First-principles data

| compound | space group | theory | result |
|---|---|---|---|
| zirconium indium nitride (ZrIn$_{2}$N$_{3}$) | Immm | DFT (PBE) | mean distance from In to its 6 nearest neighbours 2.428 Å |
| scandium indium oxide (Sc$_{4}$In$_{2}$O$_{9}$) | Cm | DFT (PBEsol) | mean distance from In to its 6 nearest neighbours 2.206 Å; mean distance from Sc to its 6 nearest neighbours 2.147 Å |
| scandium indium nitride (ScInN$_{2}$) | C2/m | r2SCAN meta-GGA | mean distance from In to its 6 nearest neighbours 2.311 Å |
| yttrium indium aluminum nitride (YInAl$_{10}$N$_{12}$) | P$\bar{1}$ | DFT (PBE) | mean distance from In to its 6 nearest neighbours 2.223 Å |
| scandium indium gallium nitride (Sc$_{3}$In$_{2}$GaN$_{6}$) | C2 | DFT (PBE) | mean distance from In to its 6 nearest neighbours 2.330 Å; mean distance from Ga to its 6 nearest neighbours 2.216 Å |
| Sc3In2N5 | C2/m | r2SCAN meta-GGA | mean distance from In to its 6 nearest neighbours 2.322 Å |
| lanthanum scandium indium oxide (La$_{2}$ScInO$_{6}$) | P2$_{1}$/c | DFT (PBEsol) | mean distance from In to its 6 nearest neighbours 2.172 Å; mean distance from Sc to its 6 nearest neighbours 2.098 Å |
| scandium aluminum indium nitride (Sc$_{3}$Al$_{2}$InN$_{6}$) | Cm | r2SCAN meta-GGA | mean distance from In to its 6 nearest neighbours 2.256 Å; mean distance from Al to its 6 nearest neighbours 2.171 Å |